crystal; space group; case; theory; result
Sn2SiGe5; Cm; +3% biaxial strain in the (001) plane; HSE06 hybrid DFT; "ΔE vs. the undeformed cell 19.95 meV atom⁻¹; ⟨σ_∥⟩ (tension positive) 3.669 GPa"
monoclinic Nb4AsP3; Cm; -; HSE06 hybrid DFT; formation enthalpy -1.10 eV per atom
Cd3Al2O6; I4/mmm; at 6 GPa; vdW-DF3-opt2; D(E) averaged from about 0.4 eV below to about 0.4 eV above E_F 0.047 states/eV per atom
tetragonal Ba2AuAl7; P-4m2; -; r2SCAN meta-GGA; "crystallographic density D_x 4.703 g/cm^3; mean nearest-neighbour distance 2.851 Å; lattice parameter a 4.531 Å; c lattice constant 11.36 Å; mean distance between the barium site and the 16 closest atoms 3.560 Å"
tetragonal Ba3Ti2Se6; I4/mmm; -; HSE06 hybrid DFT; theoretical energy gap 0.00 eV
trigonal PdAuIn2; P-3m1; -; HSE06 hybrid DFT; lowest zone-center optical phonon frequency (negative if imaginary) 89.97 cm^-1
CaPtAgGe2; I-4m2; -; PBEsol+U; volume 19.3 Å³/atom
rhombohedral In2Ga2As3Sb; R3m; -; PET-OMAD-S (machine-learned potential); formation enthalpy -0.19 eV per atom